Relaxed structures from a DFT study of these cases:
- a Si dangling bond (backed by three C) with Al in place of the Si near the interface of SiO2 on the polar faces of 4H-SiC
- a Si dangling bond (backed by three C) near the interface of SiO2 on the polar faces of 4H-SiC

They can include metastable forms and reference structures, such as a clean host or a free molecule. Learned potentials proposed many of the starting structures, and made any amorphous part.

A periodic cell (AlC91H7O63Si119), relaxed in r2SCAN:
281
Lattice="11.0972 0 0 -0.4268 11.089 0 -0.8096 0.6209 25.9901" pbc="T T T"
C 4.066 4.635 0.5
C 4.939 1.634 0.646
C 3.176 7.625 0.623
C 7.968 1.04 0.735
C 0.979 5.3 0.727
C 6.164 6.862 0.698
C 8.281 9.028 0.696
C 10.857 0.111 0.759
C 1.893 2.381 0.759
C 10.021 3.05 0.782
C 7.041 3.889 0.775
C 9.191 6.066 0.813
C 0.19 8.288 0.801
C 5.312 9.816 0.781
C 2.324 10.559 0.757
Si 3.633 2.898 1.233
Si 2.761 5.853 1.17
Si 6.604 2.174 1.346
Si 5.745 5.129 1.291
Si 7.861 7.321 1.349
Si 4.884 8.085 1.331
Si 1.903 8.817 1.342
Si 7.041 10.32 1.271
Si 1.466 0.66 1.378
Si 0.613 3.578 1.383
Si 8.746 4.316 1.389
Si -0.217 6.584 1.435
Si 9.989 9.499 1.374
Si 4.041 11.042 1.361
Si 9.641 1.364 1.494
C 2.76 5.843 3.126
C 6.605 2.15 3.234
C 3.63 2.898 3.162
C 5.738 5.111 3.193
C 7.886 7.319 3.233
C 4.888 8.071 3.216
C 1.915 8.804 3.232
C 7.044 10.311 3.192
C 4.044 11.035 3.24
C 1.477 0.667 3.259
C 9.612 1.387 3.33
C 0.628 3.609 3.262
C 8.746 4.356 3.262
C -0.211 6.572 3.289
C 10.01 9.52 3.257
Si 5.32 3.386 3.842
Si 2.351 4.126 3.822
Si 4.459 6.34 3.825
Si 6.602 8.57 3.838
Si 6.181 0.428 3.861
Si 3.194 1.178 3.856
Si 0.221 1.895 3.922
Si 8.309 2.632 3.891
Si 10.456 4.844 3.894
Si 7.449 5.594 3.855
Si 1.507 7.072 3.854
Si 9.592 7.804 3.89
Si 3.616 9.306 3.866
Si 0.629 10.025 3.881
Si 8.737 10.75 3.9
C 5.326 3.381 5.743
C 2.355 4.127 5.736
C 7.455 5.596 5.747
C 4.466 6.343 5.731
C 6.603 8.565 5.74
C 6.183 0.417 5.755
C 3.196 1.173 5.76
C 0.214 1.899 5.797
C 8.311 2.633 5.772
C 10.456 4.851 5.774
C 1.505 7.074 5.752
C 9.598 7.807 5.775
C 3.619 9.303 5.763
C 0.634 10.029 5.778
C 8.738 10.755 5.782
Si 1.494 0.669 6.408
Si 9.592 1.396 6.392
Si 6.599 2.139 6.38
Si 3.625 2.893 6.387
Si 0.653 3.631 6.388
Si 8.742 4.363 6.379
Si 5.743 5.112 6.364
Si 2.775 5.845 6.389
Si -0.203 6.579 6.382
Si 7.879 7.327 6.371
Si 4.897 8.067 6.377
Si 1.919 8.798 6.397
Si 10.024 9.531 6.408
Si 7.029 10.278 6.4
Si 4.049 11.027 6.393
C 5.743 5.114 8.247
C 7.879 7.334 8.25
C 1.493 0.673 8.297
C 9.592 1.394 8.265
C 6.598 2.131 8.262
C 3.628 2.888 8.286
C 0.66 3.634 8.269
C 8.748 4.363 8.258
C 2.774 5.844 8.29
C -0.196 6.585 8.262
C 4.901 8.066 8.273
C 1.92 8.799 8.291
C 10.028 9.536 8.295
C 7.03 10.282 8.292
C 4.049 11.024 8.289
Si 7.01 3.862 8.845
Si 9.181 6.118 8.849
Si 7.889 0.922 8.923
Si 4.899 1.656 8.94
Si 1.925 2.404 8.931
Si 10.054 3.11 8.86
Si 4.051 4.609 8.922
Si 1.068 5.352 8.931
Si 6.18 6.834 8.899
Si 3.202 7.569 8.931
Si 0.214 8.301 8.926
Si 8.312 9.049 8.916
Si 5.324 9.788 8.927
Si 2.346 10.526 8.925
Si -0.649 11.268 8.92
C 10.067 3.098 10.721
C 7.005 3.853 10.695
C 9.183 6.124 10.704
C 7.893 0.929 10.835
C 1.924 2.413 10.836
C 4.063 4.606 10.825
C 1.071 5.349 10.85
C 6.183 6.834 10.797
C 3.207 7.571 10.841
C 0.21 8.296 10.826
C 8.311 9.049 10.812
C 5.326 9.791 10.828
C 2.342 10.53 10.813
C -0.654 11.276 10.813
C 4.9 1.656 10.866
Si 8.75 4.356 11.123
Si 1.486 0.681 11.424
Si 5.794 5.093 11.401
Si 7.896 7.305 11.414
Si 10.026 9.546 11.423
Si 9.601 1.429 11.466
Si 6.621 2.172 11.462
Si 3.621 2.899 11.504
Si 0.619 3.622 11.469
Si 2.8 5.837 11.476
Si -0.24 6.562 11.456
Si 4.918 8.07 11.472
Si 1.915 8.81 11.454
Si 7.035 10.286 11.452
Si 4.04 11.009 11.48
C 8.753 4.33 12.846
C 1.484 0.692 13.281
C 5.851 5.078 13.281
C 7.904 7.279 13.313
C 1.915 8.868 13.335
C 10.027 9.56 13.294
C 7.035 10.289 13.34
C 9.596 1.456 13.445
C 6.631 2.188 13.402
C 0.579 3.627 13.413
C 2.883 5.799 13.376
C -0.315 6.515 13.393
C 4.931 8.072 13.407
C 4.047 11.004 13.394
C 3.603 2.904 13.464
Si 7.656 5.436 13.818
Al 1.49 7.054 13.832
Si 8.364 2.877 13.901
Si 10.2 4.781 13.881
Si 4.604 6.306 13.917
Si 9.595 7.819 13.894
Si 0.63 10.063 13.904
Si 6.184 0.443 13.965
Si 3.177 1.146 13.971
Si 0.237 1.883 14.005
Si 5.353 3.423 13.983
Si 2.277 4.172 14.028
Si 6.666 8.539 13.977
Si 3.587 9.263 14.025
Si 8.741 10.784 13.95
C 8.725 4.391 15.173
O 4.88 6.242 15.546
O 9.529 7.97 15.528
O 6.051 0.451 15.578
O 2.961 1.032 15.605
O 5.448 3.665 15.625
O 1.98 4.433 15.648
O 6.975 8.586 15.615
O 0.669 10.221 15.555
O 8.729 10.539 15.588
O 0.431 1.671 15.671
O 3.374 9.076 15.663
Si 1.533 0.556 16.235
Si 8.466 9.033 16.161
H 8.701 4.43 16.259
Si 5.188 4.989 16.528
O 2.28 6.845 16.69
Si 2.347 5.227 17.012
Si 3.017 8.29 17.04
Si 6.175 0.735 17.144
H 10.365 1.747 17.088
O 7.404 1.764 17.344
O 3.844 4.788 17.41
O 4.837 1.452 17.729
O 6.276 5.293 17.678
O 8.7 8.983 17.735
O 4.428 8.108 17.808
O 5.979 10.366 17.833
O 1.216 11.498 17.838
O 9.981 1.534 17.951
O 2.013 9.068 18.047
O 1.482 4.762 18.301
Si 8.572 2.152 18.393
O 8.692 3.774 18.539
Si 5.487 9.032 18.617
O 8.891 6.492 18.713
Si 1.423 10.299 18.936
O 6.703 8.049 19.029
Si 8.321 7.995 18.953
Si 4.487 2.233 19.107
O 2.935 2.689 19.159
Si 5.85 5.042 19.263
O 5.438 3.486 19.382
Si 8.658 5.084 19.498
Si 1.857 3.807 19.586
O -0.001 9.988 19.623
H 4.805 5.936 19.747
O 8.134 1.446 19.784
O 4.783 9.556 19.96
O 0.499 3.096 20.112
O 7.187 5.215 20.162
O 2.438 10.626 20.178
O 4.841 1.185 20.277
O 8.963 8.597 20.297
O 9.758 4.903 20.662
Si 3.997 10.767 20.663
O 2.438 4.693 20.842
Si 10.043 9.683 20.814
Si 8.662 1.178 21.28
Si -0.524 3.636 21.264
O 9.237 10.991 21.32
O 9.543 2.481 21.699
O 1.055 6.716 21.745
O -0.256 9.021 22.06
O 7.342 0.958 22.214
Si 1.661 5.265 22.156
O 4.512 10.683 22.2
O 0.423 4.226 22.462
Si 0.192 7.645 22.753
Si 5.615 11.526 23.059
O 9.973 6.793 23.203
O 2.542 5.514 23.491
O 5.215 1.564 23.837
O 1.146 7.932 24.037
O 8.844 4.459 24.098
O 4.11 3.7 24.221
O 9.772 2.032 24.309
O 5.086 5.989 24.308
O 3.942 8.181 24.266
O 6.686 8.241 24.279
O 2.4 10.122 24.334
O 8.709 10.38 24.329
O 6.158 10.641 24.285
O 0.005 11.231 24.332
O 2.619 1.589 24.37
Si 9.6 5.877 24.473
Si 3.682 5.178 24.601
Si 4.074 2.206 24.754
Si 5.327 7.512 24.82
Si 2.447 8.564 24.763
Si 7.318 9.671 24.831
Si 1.504 11.32 24.905
Si 9.638 11.626 24.884
Si 8.807 3.121 25.044
O 7.455 2.137 25.325
O -0.082 5.667 25.285
O 8.558 6.763 25.355
H 1.001 3.013 25.653
H 6.263 4.497 25.671
H -0.638 8.861 25.696
H 4.471 10.449 25.678

A periodic cell (AlC91H7O63Si119, charge +2), relaxed in r2SCAN:
281
Lattice="11.0972 0 0 -0.4268 11.089 0 -0.8096 0.6209 25.9901" pbc="T T T"
C 4.064 4.632 0.494
C 4.936 1.632 0.642
C 3.178 7.624 0.615
C 7.971 1.039 0.721
C 0.974 5.293 0.709
C 6.167 6.859 0.691
C 8.284 9.026 0.689
C 2.325 10.559 0.75
C 10.858 0.109 0.752
C 1.892 2.381 0.753
C 10.019 3.045 0.774
C 7.038 3.885 0.768
C 9.197 6.058 0.794
C 0.194 8.287 0.794
C 5.311 9.814 0.774
Si 3.631 2.899 1.226
Si 2.763 5.858 1.161
Si 6.596 2.172 1.339
Si 5.74 5.129 1.283
Si 7.856 7.329 1.344
Si 4.883 8.085 1.322
Si 1.906 8.821 1.335
Si 7.037 10.321 1.261
Si 1.464 0.659 1.37
Si 0.606 3.573 1.378
Si 8.742 4.31 1.381
Si -0.217 6.595 1.433
Si 9.987 9.502 1.367
Si 4.038 11.043 1.353
Si 9.64 1.362 1.488
C 2.76 5.84 3.12
C 6.607 2.146 3.228
C 3.63 2.895 3.158
C 5.739 5.107 3.188
C 7.89 7.315 3.227
C 4.889 8.069 3.211
C 1.917 8.803 3.227
C 7.047 10.308 3.186
C 4.046 11.032 3.236
C 1.479 0.666 3.255
C 9.614 1.385 3.326
C 0.629 3.606 3.258
C 8.747 4.353 3.256
C -0.209 6.568 3.283
C 10.013 9.518 3.253
Si 5.318 3.385 3.837
Si 2.35 4.125 3.818
Si 4.458 6.34 3.82
Si 6.6 8.57 3.834
Si 6.18 0.426 3.858
Si 3.194 1.177 3.852
Si 0.221 1.894 3.919
Si 8.309 2.631 3.887
Si 10.454 4.842 3.89
Si 7.447 5.592 3.851
Si 1.51 7.074 3.852
Si 9.591 7.806 3.889
Si 3.617 9.306 3.863
Si 0.63 10.026 3.879
Si 8.737 10.75 3.897
C 5.328 3.377 5.739
C 2.358 4.123 5.733
C 7.458 5.593 5.745
C 4.467 6.34 5.727
C 1.508 7.071 5.75
C 6.606 8.561 5.736
C 6.186 0.412 5.752
C 3.199 1.169 5.757
C 0.216 1.896 5.796
C 8.313 2.63 5.77
C 10.459 4.848 5.771
C 9.601 7.804 5.773
C 3.622 9.3 5.76
C 0.637 10.026 5.776
C 8.741 10.751 5.78
Si 1.499 0.664 6.407
Si 9.597 1.393 6.391
Si 6.603 2.133 6.378
Si 3.629 2.888 6.386
Si 0.656 3.626 6.388
Si 8.745 4.359 6.377
Si 5.747 5.106 6.362
Si 2.778 5.839 6.388
Si -0.198 6.575 6.382
Si 7.883 7.322 6.37
Si 4.901 8.061 6.375
Si 1.923 8.793 6.398
Si 10.03 9.527 6.408
Si 7.034 10.273 6.399
Si 4.053 11.021 6.392
C 5.745 5.112 8.245
C 7.882 7.331 8.249
C 1.495 0.67 8.298
C 9.594 1.391 8.266
C 6.599 2.127 8.261
C 3.63 2.886 8.284
C 0.662 3.631 8.27
C 8.75 4.361 8.257
C 2.776 5.842 8.289
C -0.193 6.582 8.262
C 4.903 8.063 8.272
C 1.923 8.796 8.292
C 10.031 9.533 8.295
C 7.033 10.279 8.291
C 4.051 11.021 8.289
Si 7.014 3.855 8.845
Si 7.893 0.916 8.927
Si 4.903 1.651 8.943
Si 1.93 2.398 8.935
Si 10.058 3.105 8.865
Si 4.056 4.605 8.924
Si 1.074 5.348 8.936
Si 9.188 6.114 8.852
Si 6.185 6.829 8.901
Si 3.208 7.564 8.935
Si 0.219 8.296 8.931
Si 8.317 9.044 8.92
Si 5.329 9.783 8.929
Si 2.351 10.52 8.929
Si -0.644 11.263 8.925
C 10.07 3.093 10.726
C 7.005 3.85 10.694
C 9.188 6.124 10.707
C 7.894 0.927 10.837
C 1.926 2.41 10.837
C 4.065 4.604 10.826
C 6.186 6.832 10.796
C 3.211 7.57 10.843
C 0.213 8.292 10.83
C 8.313 9.047 10.814
C 5.328 9.79 10.828
C 2.344 10.526 10.815
C -0.653 11.274 10.815
C 4.901 1.655 10.866
C 1.075 5.347 10.853
Si 8.745 4.362 11.128
Si 1.484 0.68 11.432
Si 5.793 5.096 11.408
Si 7.897 7.307 11.422
Si 10.025 9.545 11.433
Si 9.599 1.428 11.481
Si 6.62 2.173 11.473
Si 3.62 2.9 11.514
Si 0.618 3.622 11.48
Si 2.798 5.84 11.487
Si -0.236 6.563 11.472
Si 4.919 8.072 11.48
Si 1.914 8.807 11.467
Si 7.035 10.287 11.461
Si 4.039 11.01 11.488
C 8.762 4.318 12.85
C 1.489 0.686 13.283
C 5.861 5.072 13.28
C 7.914 7.271 13.316
C 1.921 8.859 13.343
C 10.032 9.555 13.299
C 7.039 10.286 13.343
C 6.634 2.186 13.405
C 0.583 3.62 13.413
C 2.893 5.794 13.38
C -0.304 6.509 13.406
C 4.94 8.072 13.406
C 4.051 11.003 13.393
C 9.6 1.449 13.45
C 3.608 2.902 13.466
Si 7.661 5.435 13.832
Si 8.363 2.873 13.916
Si 10.201 4.779 13.899
Si 4.613 6.309 13.93
Al 1.5 7.051 13.894
Si 9.601 7.819 13.913
Si 0.631 10.06 13.919
Si 6.185 0.442 13.979
Si 3.178 1.144 13.984
Si 0.238 1.878 14.021
Si 5.354 3.424 14
Si 2.275 4.171 14.042
Si 6.672 8.539 13.99
Si 3.591 9.266 14.038
Si 8.742 10.78 13.967
C 8.722 4.39 15.181
O 4.905 6.25 15.546
O 9.532 7.969 15.539
O 6.043 0.452 15.582
O 2.96 1.029 15.61
O 5.446 3.674 15.631
O 1.961 4.437 15.648
O 6.981 8.581 15.618
O 0.669 10.222 15.562
O 8.731 10.534 15.596
O 0.438 1.671 15.676
O 3.378 9.088 15.666
Si 8.467 9.03 16.183
Si 1.534 0.555 16.254
H 8.694 4.431 16.267
Si 5.189 4.998 16.544
O 2.267 6.857 16.634
Si 2.332 5.241 17.012
Si 3.009 8.295 17.043
H 10.376 1.774 17.126
Si 6.176 0.725 17.157
O 7.405 1.756 17.339
O 3.831 4.812 17.399
O 4.835 1.433 17.74
O 6.274 5.295 17.69
O 4.416 8.099 17.807
O 8.695 8.979 17.752
O 5.983 10.346 17.818
O 1.215 11.495 17.85
O 9.975 1.524 17.968
O 1.997 9.062 18.041
O 1.471 4.785 18.3
Si 8.564 2.15 18.4
O 8.687 3.773 18.532
Si 5.48 9.023 18.619
O 8.88 6.486 18.714
Si 1.409 10.287 18.947
O 6.691 8.039 19.033
Si 8.31 7.985 18.968
Si 4.474 2.231 19.109
O 2.926 2.702 19.128
Si 5.847 5.036 19.28
O 5.432 3.481 19.372
Si 8.654 5.078 19.5
Si 1.851 3.813 19.578
O -0.022 9.978 19.614
O 8.114 1.448 19.788
H 4.8 5.93 19.759
O 4.773 9.566 19.949
O 0.496 3.098 20.104
O 7.186 5.203 20.173
O 2.42 10.607 20.19
O 4.803 1.192 20.293
O 8.95 8.587 20.314
O 9.756 4.9 20.661
Si 3.98 10.765 20.664
O 2.438 4.691 20.837
Si 10.029 9.68 20.813
Si 8.656 1.178 21.279
Si -0.527 3.632 21.258
O 9.226 10.989 21.32
O 9.542 2.478 21.699
O 1.058 6.718 21.739
Si 1.657 5.263 22.145
O -0.258 9.029 22.06
O 7.34 0.957 22.222
O 4.506 10.674 22.199
O 0.419 4.227 22.46
Si 0.194 7.651 22.738
Si 5.611 11.516 23.05
O 9.973 6.797 23.193
O 2.536 5.511 23.488
O 5.216 1.547 23.848
O 1.143 7.933 24.034
O 8.836 4.46 24.097
O 4.121 3.699 24.221
O 9.77 2.028 24.306
O 5.09 5.984 24.307
O 3.947 8.181 24.261
O 6.701 8.226 24.281
O 2.41 10.125 24.332
O 8.713 10.371 24.326
O 6.153 10.627 24.281
O 0.006 11.223 24.328
O 2.611 1.596 24.369
Si 9.598 5.875 24.449
Si 3.683 5.176 24.582
Si 4.072 2.203 24.741
Si 2.449 8.564 24.745
Si 5.331 7.508 24.805
Si 7.319 9.666 24.815
Si 1.505 11.32 24.89
Si 9.639 11.62 24.869
Si 8.804 3.116 25.03
O 7.452 2.13 25.323
O -0.089 5.682 25.285
O 8.572 6.766 25.357
H 1 3.014 25.647
H 6.26 4.491 25.663
H -0.634 8.858 25.689
H 4.473 10.447 25.671

A periodic cell (AlC91H7O63Si119, charge -1, net moment 1 μB), relaxed in r2SCAN:
281
Lattice="11.0972 0 0 -0.4268 11.089 0 -0.8096 0.6209 25.9901" pbc="T T T"
C 4.06 4.634 0.499
C 4.933 1.633 0.642
C 3.17 7.624 0.621
C 7.962 1.04 0.731
C 0.972 5.3 0.723
C 6.158 6.862 0.694
C 8.275 9.027 0.694
C 10.851 0.11 0.756
C 1.886 2.381 0.754
C 10.015 3.05 0.778
C 7.033 3.889 0.771
C 9.184 6.066 0.808
C 0.183 8.288 0.797
C 5.304 9.815 0.776
C 2.318 10.559 0.753
Si 3.626 2.897 1.232
Si 2.754 5.852 1.17
Si 6.597 2.174 1.345
Si 5.738 5.128 1.291
Si 7.854 7.32 1.348
Si 4.878 8.084 1.33
Si 1.895 8.817 1.341
Si 7.034 10.32 1.269
Si 1.459 0.66 1.377
Si 0.606 3.577 1.381
Si 8.738 4.316 1.387
Si -0.225 6.584 1.432
Si 9.983 9.498 1.373
Si 4.035 11.041 1.359
Si 9.634 1.363 1.491
C 2.752 5.842 3.121
C 6.596 2.149 3.229
C 3.621 2.897 3.157
C 5.73 5.11 3.189
C 7.877 7.318 3.228
C 4.879 8.07 3.211
C 1.906 8.804 3.227
C 7.036 10.31 3.186
C 4.036 11.034 3.235
C 1.469 0.667 3.254
C 9.604 1.386 3.324
C 0.62 3.608 3.257
C 8.738 4.355 3.257
C -0.22 6.571 3.283
C 10.001 9.52 3.253
Si 5.311 3.385 3.841
Si 2.342 4.125 3.822
Si 4.45 6.34 3.824
Si 6.593 8.569 3.837
Si 6.173 0.427 3.86
Si 3.186 1.176 3.856
Si 0.212 1.895 3.92
Si 8.3 2.631 3.889
Si 10.447 4.843 3.892
Si 7.44 5.593 3.854
Si 1.498 7.071 3.853
Si 9.584 7.803 3.889
Si 3.607 9.305 3.866
Si 0.62 10.025 3.881
Si 8.728 10.749 3.898
C 6.173 0.416 5.749
C 5.315 3.379 5.738
C 2.346 4.125 5.73
C 7.445 5.595 5.741
C 4.456 6.342 5.725
C 1.495 7.072 5.745
C 6.592 8.564 5.733
C 3.186 1.171 5.754
C 0.203 1.897 5.791
C 8.3 2.63 5.766
C 10.446 4.849 5.767
C 9.588 7.806 5.768
C 3.609 9.302 5.757
C 0.624 10.028 5.772
C 8.728 10.753 5.776
Si 1.483 0.668 6.407
Si 9.582 1.395 6.391
Si 6.589 2.137 6.38
Si 3.615 2.891 6.388
Si 0.643 3.629 6.388
Si 8.731 4.36 6.377
Si 5.733 5.11 6.364
Si 2.764 5.844 6.39
Si -0.213 6.578 6.382
Si 7.867 7.327 6.369
Si 4.886 8.065 6.377
Si 1.909 8.797 6.399
Si 10.014 9.53 6.407
Si 7.018 10.276 6.4
Si 4.039 11.024 6.393
C 8.735 4.358 8.247
C 5.731 5.113 8.24
C 7.865 7.334 8.239
C 1.481 0.672 8.29
C 9.581 1.392 8.259
C 6.586 2.128 8.257
C 3.616 2.885 8.28
C 0.648 3.632 8.261
C 2.762 5.843 8.283
C -0.209 6.583 8.253
C 4.888 8.064 8.267
C 1.909 8.798 8.284
C 10.016 9.535 8.287
C 7.018 10.28 8.287
C 4.038 11.021 8.283
Si 6.997 3.86 8.843
Si 9.165 6.116 8.842
Si 7.878 0.919 8.923
Si 4.886 1.653 8.943
Si 1.913 2.403 8.933
Si 10.044 3.109 8.86
Si 4.039 4.608 8.925
Si 1.057 5.351 8.933
Si 6.167 6.832 8.898
Si 3.189 7.567 8.936
Si 0.202 8.3 8.926
Si 8.301 9.046 8.915
Si 5.311 9.784 8.929
Si 2.334 10.526 8.926
Si -0.66 11.266 8.92
C 10.056 3.098 10.716
C 6.99 3.849 10.689
C 9.164 6.121 10.682
C 7.883 0.924 10.83
C 1.911 2.413 10.833
C 4.045 4.607 10.816
C 1.056 5.348 10.837
C 6.168 6.831 10.79
C 3.194 7.569 10.834
C 0.198 8.297 10.812
C 8.299 9.046 10.806
C 5.313 9.786 10.827
C 2.33 10.53 10.801
C -0.665 11.275 10.808
C 4.887 1.652 10.863
Si 8.737 4.359 11.116
Si 1.478 0.678 11.423
Si 5.773 5.091 11.399
Si 7.884 7.298 11.407
Si 10.019 9.54 11.419
Si 9.592 1.429 11.464
Si 6.609 2.167 11.458
Si 3.609 2.903 11.503
Si 0.61 3.63 11.471
Si 2.771 5.846 11.498
Si -0.251 6.565 11.457
Si 4.898 8.061 11.476
Si 1.9 8.799 11.467
Si 7.023 10.28 11.45
Si 4.023 11.001 11.483
C 8.738 4.327 12.837
C 1.473 0.692 13.279
C 5.834 5.075 13.278
C -0.349 6.516 13.328
C 7.883 7.279 13.304
C 1.902 8.868 13.309
C 10.018 9.558 13.287
C 7.024 10.284 13.336
C 9.588 1.455 13.44
C 6.624 2.179 13.391
C 0.571 3.636 13.419
C 2.854 5.806 13.363
C 4.914 8.059 13.411
C 4.036 10.993 13.4
C 3.594 2.903 13.457
Si 7.641 5.436 13.807
Si 8.356 2.879 13.893
Si 10.191 4.804 13.863
Si 4.561 6.289 13.919
Si 9.588 7.805 13.871
Si 0.632 10.048 13.9
Si 8.735 10.779 13.94
Si 6.173 0.435 13.962
Si 3.169 1.145 13.963
Si 0.231 1.889 14
Si 5.347 3.414 13.968
Si 2.274 4.193 14.034
Al 1.43 7.066 14.027
Si 6.647 8.53 13.973
Si 3.553 9.237 14.027
C 8.715 4.4 15.16
O 9.505 7.955 15.506
O 6.058 0.445 15.582
O 2.961 1.034 15.6
O 5.48 3.63 15.61
O 4.83 6.189 15.557
O 6.961 8.588 15.613
O 0.661 10.229 15.553
O 8.72 10.537 15.579
O 0.427 1.677 15.67
O 2.038 4.41 15.671
O 3.366 9.017 15.669
Si 8.462 9.026 16.14
Si 1.532 0.561 16.224
H 8.69 4.442 16.246
Si 5.189 4.937 16.523
O 2.385 6.775 16.986
Si 6.199 0.746 17.142
H 10.386 1.739 17.083
Si 2.392 5.156 17.066
Si 3.05 8.26 17.076
O 7.424 1.783 17.333
O 3.884 4.651 17.441
O 4.864 1.459 17.743
O 6.29 5.275 17.66
O 8.722 8.984 17.715
O 1.651 0.43 17.832
O 4.492 8.151 17.806
O 10.001 1.533 17.949
O 6.034 10.399 17.865
O 2.066 9.101 18.063
O 1.499 4.627 18.318
Si 8.593 2.156 18.381
O 8.717 3.777 18.528
Si 5.539 9.053 18.628
O 8.931 6.495 18.705
Si 8.362 8 18.937
Si 1.463 10.327 18.929
O 6.749 8.063 19.045
Si 4.539 2.223 19.136
Si 5.874 5.041 19.247
O 2.979 2.623 19.264
O 5.478 3.485 19.416
Si 8.687 5.087 19.483
Si 1.876 3.735 19.63
O 0.046 10.021 19.641
H 4.831 5.939 19.729
O 8.152 1.456 19.777
O 4.831 9.55 19.984
O 7.215 5.23 20.143
O 0.519 3.029 20.174
O 2.484 10.665 20.17
O 4.941 1.169 20.289
O 9.018 8.601 20.278
O 9.787 4.888 20.647
Si 4.039 10.766 20.665
Si 10.075 9.698 20.808
O 2.432 4.667 20.869
Si 8.665 1.177 21.275
Si -0.522 3.62 21.28
O 9.248 10.996 21.316
O 9.525 2.486 21.72
O 1.052 6.711 21.749
O -0.242 9.031 22.066
O 7.346 0.945 22.211
Si 1.651 5.258 22.166
O 4.512 10.677 22.217
O 0.408 4.23 22.486
Si 0.19 7.647 22.751
Si 5.617 11.527 23.06
O 9.966 6.8 23.2
O 2.531 5.517 23.503
O 5.219 1.572 23.833
O 1.139 7.927 24.041
O 8.837 4.461 24.095
O 4.103 3.702 24.219
O 9.769 2.033 24.313
O 5.079 5.99 24.306
O 3.934 8.181 24.265
O 6.676 8.246 24.275
O 2.39 10.118 24.332
O 8.707 10.379 24.328
O 6.158 10.651 24.294
O 0 11.235 24.329
O 2.619 1.584 24.363
Si 9.593 5.879 24.468
Si 3.676 5.179 24.604
Si 4.073 2.206 24.75
Si 5.32 7.513 24.819
Si 2.44 8.562 24.764
Si 7.314 9.673 24.832
Si 1.499 11.319 24.903
Si 9.633 11.626 24.884
Si 8.801 3.123 25.042
O 7.449 2.141 25.32
O -0.09 5.669 25.28
O 8.549 6.764 25.348
H 0.995 3.013 25.649
H 6.256 4.497 25.667
H -0.646 8.862 25.692
H 4.463 10.447 25.674
